With r2SCAN+rVV10, we obtain for Mg3Ga2Se6 (R3, no. 146) an isochoric specific heat at 298 K of 0.370 J/(g K).